First-principles data

We ran r2SCAN+SOC on tetragonal Pt3CaSi (I4mm) (remark: doubtful: it includes the strain energy of another functional's geometry) and found that its formation energy is -0.97 eV atom⁻¹. When the (010) surface of MgBeCd2Te4 (Cm) (11.0 Å film) is calculated with PBEsol, the CBM depth below vacuum is 3.57 eV. When manganese on the cobalt site (site 3 of 3) in trigonal PdCo5Fe6 (P-3m1) (1 of 15 replaced) is calculated with PBEsol, the a-axis length is 4.011 Å, the lattice constant c is 9.856 Å, the average distance from the dopant site to its 8 nearest neighbors is 2.439 Å and the per-atom volume change ΔV/V_0 is -0.002 %. We ran r2SCAN+SOC on bromine on the iodine site in tetragonal Cu2AgI4 (I-4) (1 of 20 replaced) and found that its density of electronic states g(E) within roughly 0.4 eV on either side of the Fermi level is 0.690 states/eV per atom. When a neutral vacancy on the phosphorus sublattice in rhombohedral La8As3P3N (R-3m) (30-atom supercell) is calculated with r2SCAN+SOC, the density of electronic states g(E) within roughly 0.4 eV on either side of the Fermi level is 0.644 states/eV per atom. When rhombohedral MoMnInScO6 (R3) is calculated with r2SCAN, the magnetic moment per atom is 0.70 μB/atom. When a neutral vacancy on the scandium sublattice in tetragonal Al4Fe2Sc (I4/mmm) (28-atom supercell) is calculated with PBEsol, the density of electronic states g(E) within roughly 0.4 eV on either side of the Fermi level is 0.570 states/eV per atom, the spin polarization ratio near the Fermi energy is -17.03 %, the net spin magnetization integrated over the cell is 10.51 Bohr magnetons and the highest spin moment of any atom is 1.509 Bohr magnetons. We ran PBEsol on the monoclinic GaCuSTe (010) surface (Cc) (film 12.0 angstroms in thickness) and found that its CBM depth below vacuum is 3.95 eV. When AlSb (Cmcm) is calculated with HSE06, the density of electronic states g(E) within roughly 0.4 eV on either side of the Fermi level is 0.259 states/eV per atom. When TaW3Se6Te2 (Pmm2) is calculated with HSE12s, the density of electronic states g(E) within roughly 0.4 eV on either side of the Fermi level is 0.180 states/eV per atom. We ran r2SCAN+SOC on a neutral vacancy on the tellurium sublattice (site 2 of 2) in rhombohedral Y8As3Te4Se (R-3m) (pure-element reservoirs, 32-atom supercell) (remark: doubtful: it includes the strain energy of another functional's geometry) and found that its energy of formation is 3.92 eV. We ran r2SCAN on the (010) surface of CoTiRhSe4 (Cm) (7.0 Å film) and found that its specific surface energy is 0.73 J/m^2.